With DFT-LDA, we obtain for S$_{2}$Sb$_{2}$SnTe$_{2}$ (R$\bar{3}$m) (remark: doubtful: it includes the strain energy of another functional's geometry) a formation energy of -0.14 eV per atom. With r2SCAN meta-GGA, we obtain for HfNi$_{4}$Y (F$\bar{4}$3m) a formation energy of -0.37 eV per atom. With PBE+D3(BJ), we obtain for CeLaTeI2 (R3m) a formation energy of -1.58 eV per atom. With DFT (PBE), we obtain for AsGaIn$_{5}$Sb$_{5}$ (Cm) a formation energy of -0.12 eV per atom. Calculations on In$_{6}$SSe$_{3}$Te$_{2}$ (Cm) with PET-OMAD-S+D3(BJ) (machine-learned potential) yield a formation energy of -0.36 eV per atom. With r2SCAN meta-GGA, we obtain for NbSeTe (P$\bar{3}$m1) (remark: doubtful: it includes the strain energy of another functional's geometry) a formation energy of -0.73 eV per atom. In the lab, TeZn (F-43m) shows a formation enthalpy of -28.5 kcal/mol (298 K). With DFT (PBE), we obtain for hexagonal TeZn (P6$_{3}$mc) (remark: doubtful: it includes the strain energy of another functional's geometry) a formation energy of -0.45 eV per atom. With PET-OMat-S (machine-learned potential), we obtain for Co$_{2}$Sc$_{2}$SiSn (Fmm2) a formation energy of -0.29 eV per atom.